First-principles data

formula  space group  system  functional  remark  result
TiZr2Se6  P-31m  -  HSE06+D3  -  D_calc 5.257 g cm⁻³; average nearest-neighbor distance 2.591 Å; length of lattice vector a 6.405 Å; c-axis lattice parameter 6.262 Å; mean Zr–neighbor distance (6 nearest neighbors) 2.671 Å
RhMg2  I4/mmm  (110) face, d_slab = 11.2 Å  rVV10  doubtful: it includes the strain energy of another functional's geometry  surface formation energy 1.4 J/m²